Calculated properties

BiMg$_2$GaO$_6$ (R3)
functional: r²SCAN
remark: signs depend on the cell's orientation
linear EO (Pockels) coefficient r$_{13}$: 2.53 pm/V
linear EO (Pockels) coefficient r$_{11}$: -1.29 pm/V
linear EO (Pockels) coefficient r$_{22}$: 1.22 pm/V
linear EO (Pockels) coefficient r$_{33}$: -1.01 pm/V
linear EO (Pockels) coefficient r$_{51}$: -0.12 pm/V
linear EO (Pockels) coefficient r$_{41}$: 0.10 pm/V

ZnInAlTeSe$_3$ (P1)
functional: r²SCAN and r²SCAN+rVV10
remark: signs depend on the cell's orientation
linear EO (Pockels) coefficient r$_{63}$: -4.26 pm/V
linear EO (Pockels) coefficient r$_{41}$: -3.34 pm/V
linear EO (Pockels) coefficient r$_{52}$: -3.34 pm/V
linear EO (Pockels) coefficient r$_{23}$: -1.10 pm/V
linear EO (Pockels) coefficient r$_{11}$: -1.07 pm/V
linear EO (Pockels) coefficient r$_{53}$: -0.73 pm/V

In2Te2Se (Cc)
functional: r²SCAN and r²SCAN+rVV10
remark: signs depend on the cell's orientation
linear EO (Pockels) coefficient r$_{33}$: -15.9 pm/V
linear EO (Pockels) coefficient r$_{23}$: 5.85 pm/V
linear EO (Pockels) coefficient r$_{21}$: -5.24 pm/V
linear EO (Pockels) coefficient r$_{62}$: -4.83 pm/V
linear EO (Pockels) coefficient r$_{13}$: 4.35 pm/V
linear EO (Pockels) coefficient r$_{11}$: 2.46 pm/V

CdGaAsS (R3m)
functional: r²SCAN
remark: signs depend on the cell's orientation
linear EO (Pockels) coefficient r$_{33}$: 3.04 pm/V
linear EO (Pockels) coefficient r$_{22}$: -1.58 pm/V
linear EO (Pockels) coefficient r$_{51}$: -1.44 pm/V
linear EO (Pockels) coefficient r$_{13}$: -1.24 pm/V